First-principles data

compound, symmetry, system, functional, remark, result
TiTaCo2Al4, P4mm, "neutral Ti vacancy, 32-atom cell", hybrid DFT (HSE06), -, density of states within about 0.4 eV of the Fermi energy 0.486 states/eV per atom
AgAuIn (110) surface, No. 107, 4.5 Å film, DFT-PBEsol, doubtful, density of states within about 0.2 eV of the Fermi energy 0.558 states/eV per atom
AgLa4Mg3, No. 123, "neutral point defect v_La (14-fold site), 32-atom cell", DFT-PBEsol, -, mean outward displacement of first-shell atoms from the defect site -0.095 angstrom; maximum host-atom displacement 1.089 angstrom
Ag4PdSn (010) surface, No. 12, 8.5 Å film, HSE12s, doubtful: it includes the strain energy of another functional's geometry, surface energy 0.82 J/m2
rhombohedral Bi2Se3, No. 166, "point defect Na_Bi, 1 in 14", SevenNet-l3i5 (machine-learned potential), doubtful: it includes the strain energy of another functional's geometry, substitution energy -0.61 eV
Se3YZr, No. 2, "neutral point defect v_Y, 30-atom cell", TM, -, density of states within about 0.4 eV of the Fermi energy 0.356 states/eV per atom
Mg2Si (100) surface, No. 129, 6.2 Å film, sX-LDA, -, electron work function 4.07 eV
AlSbTeZn (11-20) surface, No. 160, 8.7 Å film, HSE12, -, theoretical bandgap energy 2.15 eV
MoO6Ra2Y (110) surface, No. 225, 11.9 Å film, DFT-PBEsol, -, electron work function 2.95 eV
CIn2OY6, No. 225, "neutral point defect v_In, 30-atom cell", DFT (r2SCAN), -, mean outward displacement of first-shell atoms from the defect site 0.024 angstrom; maximum host-atom displacement 0.037 angstrom
KO2Tl, No. 166, "point defect H_O, 1 in 26", DFT-PBEsol, -, substitution energy 2.85 eV
In2Sb2Se3Te3, C2/m, "sheet, 1 layer", rVV10, -, density of states within about 0.2 eV of the Fermi energy 0.574 states/eV per atom
LaZn5Ga7, C2, "neutral Ga vacancy (next to 5 Ga, 2 La and 5 Zn), 26-atom cell", vdW-DF2, -, density of states within about 0.4 eV of the Fermi energy 0.366 states/eV per atom
AsMoNi (10-10) surface, No. 189, 15.5 Å film, hybrid DFT (HSE06), -, theoretical bandgap energy 0.00 eV
Cs2PbPdCl6, Fm-3m, "neutral Cl vacancy, 40-atom cell, from the pure elements", hybrid DFT (HSE06), doubtful: it includes the strain energy of another functional's geometry, formation energy 0.56 eV
La3Y2ScO9, Cm, "Ti substituting for Y (site 2 of 2), 1 in 4", rMS-RPBEl, doubtful: the cell may not be fully relaxed, net magnetic moment of the simulation cell (spin only) 0.999 μB; maximum site-projected spin moment 0.294 μB
Ag6Cu (11-20) surface, No. 166, 5.7 Å film, WC, -, density of states within about 0.2 eV of the Fermi energy 0.338 states/eV per atom
Ga4PAs3, Pm, "neutral P vacancy (site 1 of 2), 32-atom cell, from the pure elements", DFT (r2SCAN), doubtful: it includes the strain energy of another functional's geometry, formation energy 3.47 eV
Sc4Ir7Ge6, Im-3m, "Ag substituting for Ir (6-fold site), 14.3% Ag", DFT (r2SCAN), -, density of states within about 0.4 eV of the Fermi energy 0.393 states/eV per atom
La2Te5, No. 11, -, vdW-DF-cx, -, density of states within about 0.4 eV of the Fermi energy 0.248 states/eV per atom
O8Si3Sn, No. 156, -, MACE-MPA-0 (machine-learned potential), -, V/N 19.8 Å³/atom
MoRu3Al2, P4/mmm, "Ni substituting for Al, 1 in 8", MACE-MPA-0 (machine-learned potential), -, substitution energy 2.15 eV
IrPtRh2 (11-20) surface, No. 166, 12.2 Å film, PET-OMat-S (machine-learned potential), -, surface energy 2.40 J/m2
wurtzite-stannite CdCu2S4Sn, -, "point defect Hg_Cd, 1 in 4", DFT (r2SCAN), -, substitution energy 1.14 eV